ordered Hg$_{0.5}$Cd$_{0.5}$Te in No. 160
functional: r²SCAN+rVV10 shifted to the HSE06 gap
long-wavelength limit of the optical refractive index n$_∞$: 3.15
clamped-ion dielectric permittivity ε(∞): 9.95
real refractive index (589 nm): 3.30
long-wavelength birefringence: 0.075
birefringence at 589 nm: 0.084
direct optical absorption onset E$_{onset}$ at 1 μm⁻¹: 0.63 eV

Ge4 Ni3 Sr2 Zn1 in No. 115
functional: DFT (r2SCAN)
average Bader volume per Sr atom: 17.3 Å^3
average Bader volume per Ni atom: 15.8 Å^3
average Bader volume per Zn atom: 15.3 Å^3
average Bader volume per Ge atom: 20.1 Å^3

Ga4 Ni1 Rh2 Y1 in No. 166
functional: DFT (r2SCAN)
shortest Ni–Ga distance: 2.52 Å
shortest Rh–Ga distance: 2.53 Å
shortest Y–Ga distance: 2.97 Å

Mn2 Rh1 S4 in No. 74
functional: DFT (r2SCAN)
volume per atom: 18.3 Å^3/atom

Pd2 Te6 V1 in No. 58
functional: r²SCAN+rVV10
shortest Pd–Te distance: 2.68 Å
shortest V–Te distance: 2.70 Å

Ga2 Ge1 Sr8 in No. 12
functional: DFT (r2SCAN)
average Bader volume per Sr atom: 28.0 Å^3
average Bader volume per Ga atom: 64.0 Å^3
average Bader volume per Ge atom: 64.8 Å^3

Ba1 O6 Rh2 in No. 162
functional: DFT (r2SCAN)
oxygen electric field gradient (V$_{zz}$): -7.05 ×10²¹ V/m²
electric field gradient asymmetry η at the oxygen nucleus: 0.32
absolute value of the nuclear quadrupole coupling constant of oxygen: 4.37 MHz
O NQR frequency ν$_{NQR}$ (highest line): 1.28 MHz

O8 Pu1 Tl1 Y2 in No. 65
functional: DFT (r2SCAN)
hole eff. mass (c direction): 1.1 m_e
b-axis hole mass m$_h$,b: 1.3 m_e
hole effective mass along a: 2.6 m_e